Q: What does r²SCAN with HSE06 band edges give for interstitial H (H$_{\mathrm{i}}$) in wurtzite-kesterite copper zinc silicon sulfide?
A: The (+/-) charge transition level above the VBM is 1.31 eV and the (+/-) charge transition level below the CBM is 1.74 eV.

Task: estimate the r²SCAN with HSE06 band edges result for Ca-site Pm (Pm$_{\mathrm{Ca}}$) in dolomite calcium magnesium carbonate (R-3, no. 148) (defect formation energy minimized over growth conditions).
Answer: formation energy with the Fermi level at midgap 0.69 eV

Q: What does r²SCAN with HSE06 band edges give for the O self-interstitial (O$_{\mathrm{i}}$) in olivine magnesium orthosilicate (remark: further charges may be stable)?
A: The number of unpaired spins in charge state +1 is 1, the number of unpaired spins in charge state 0 is 0.00 and the number of unpaired spins in charge state -2 is 0.00.

Q: What does r²SCAN give for the (201) face of GdTa$_3$O$_9$ (C2/m, no. 12) (Gd termination above 2 O)?
A: The sphere-integrated magnetic moment of the topmost gadolinium atoms is 6.81 Bohr magnetons.

Task: estimate the r²SCAN result for a C–Nb defect pair (C$_{\mathrm{O}}$–Nb$_{\mathrm{Hf}}$) in monoclinic hafnia (P2$_1$/c, no. 14).
Answer: minimum energy found with respect to the nearest pair for charge -1 and defect–defect distance 4.6 Å 1.27 eV and minimum energy found with respect to the nearest pair for charge -1 and defect–defect distance 4.92 Å 1.31 eV

Q: What does r²SCAN give for the (100) face of Na$_3$GaB$_4$O$_9$ (P2$_1$/m, no. 11) (Na termination above 2 O, from the bulk band edges)?
A: The IP is 5.67 eV.

Q: What does r²SCAN give for the (111) face of Ca$_6$InO$_8$ (Fm-3m, no. 225) (a half-occupied layer of Ca termination above O)?
A: The work function Φ is 2.10 eV.

Q: What does r²SCAN give for the (11-20) face of CdZn$_4$S$_5$ (P3m1, no. 156) (CdZn$_4$S$_5$ termination above CdZn$_4$S$_5$, from the bulk band edges)?
A: The electron affinity is 3.98 eV.

Task: estimate the r²SCAN result for the (001) face of CaPdAgGe$_2$ (I-4m2, no. 119) (Ge termination above PdAg).
Answer: work function Φ 4.45 eV

Q: What does HSE give for a B–Mg defect pair (B$_{\mathrm{Si}}$–Mg$_{\mathrm{Si}}$) in α-quartz silica (P3$_2$21, no. 154) (remark: B_Si–Mg_Si(-3) may not be converged)?
A: The pair binding energy for (B$_{\mathrm{Si}}$–Mg$_{\mathrm{Si}}$)′′′ from B$_{\mathrm{Si}}$′ + Mg$_{\mathrm{Si}}$′′ (> 0 is attractive) is -1.86 eV.

Q: What does r²SCAN give for the (201) face of Hf$_2$Ti$_2$C$_3$ (C2/m, no. 12) (Ti termination above C)?
A: The isotropic surface stress f (tensile positive) is 1.9 N/m.

Task: estimate the r²SCAN result for the (101) face of strontium gallium tantalate (I4/m, no. 87) (a half-occupied layer of Ga termination above O).
Answer: E$_{surf}$ 1.57 J/m2